At the vdW-DF2 level, spinel CuV2S4 shows a volume of 18.8 Å³/atom.